DFT results

formula	method	remark	result
dissociative ionization of gas-phase LuCl₃ by electron impact to give LuCl₂⁺ + Cl + 2e⁻	CCSD(T)//ωB97X-D3(BJ)	not checked against measurements	thermodynamic energy threshold E_thr at 0 K 12.12 eV
CHCCC_ads on molybdenum (110)	RPBE//rev-vdW-DF2	the same calculation in rev-vdW-DF2 missed its lab check	formation energy referenced to gas-phase CH₄ and H₂ 4.89 eV